HSE predicts that HfSn2O6 in Pnnm has a calculated bandgap of 3.70 eV.
r²SCAN+rVV10 gives Cs3S2TaTe2 in No. 62 a modulus of rigidity of 6.3 GPa and a modulus of elasticity in tension of 16.6 GPa.